transition state of the gas-phase reaction Hf(MeCp)2(CH3)2 + Si(OH)2(OSiH3)2 → Hf(OSi(OH)(OSiH3)2)(MeCp)(CH3)2 + MeCpH, singlet path; second reactant: a molecular model of a geminal silanol; surface modeled: silica; MeCpH: 1-methylcyclopentadiene / ωB97X-D3(BJ) / magnitude of the imaginary frequency: 1187 cm-1 / total Hirshfeld charge on the first reactant's atoms: 0.08 e
thermal-mode ALD Ir on Ir(211) (precursor: Ir(CH2CHCH2)3, co-reactant: NH3), doses: 10 Pa for 2 s then 100 Pa for 10 s, with 5 s purges / a mean-field microkinetic model on r2SCAN+rVV10//rev-vdW-DF2 (worse than guessing on published processes) (remark: this model missed its lab check; every site acts as a step edge in the model; the precursor already loosens a ligand as it lands; the model has no sink for the precursor's carbon, so any that stays limits growth; unlimited, CVD-like growth from an endless supply of gas, with solid C favoured; may be a numerical spike) / net Ir growth per cycle (300 °C): 830 atoms/nm²